* diffusion of Be through the fcc Rh lattice: DFT (r2SCAN) (remark: this method missed its lab check) Em(Be_Rh–V_Rh) 1.21 eV, migration barrier of the Be interstitial or interstitialcy 2.32 eV